DFT results

compound	symmetry	theory	elastic constant C44 [GPa]	Poisson's ratio (Hill average)	longitudinal speed of sound in a polycrystal [km/s]	transverse speed of sound in a polycrystal [km/s]	elastic Debye temperature [K]
In2Te5	I4/m	PBE+D3(BJ)	13.55	0.206	2.714	1.651	167.6